| Compound | System | Method | Remark | 0 K thermochemical limit for the reaction [eV] |
|---|---|---|---|---|
| the gas-phase dissociative ionization e⁻ + SbMe2(OSiMe3) → SbMe(OSiMe3)⁺ + CH3 + 2 e⁻ | - | PBE0-D3(BJ)//ωB97X-D3(BJ) | not checked against measurements | 9.53 |
| the gas-phase dissociative electron attachment e⁻ + WOCl4(thf) → WCl4(thf)⁻ + O | thf: tetrahydrofuran | B2GP-PLYP-D3(BJ)//ωB97X-D3(BJ) | not checked against measurements | 4.50 |